Crystal	Space group	Functional	Result
Zr4Te3Se	I4mm, #107	r2SCAN+D3(BJ)	calculated band gap 0.00 eV
K2NaSbO4	I-4, #82	PBEsol	E_form -1.59 eV per atom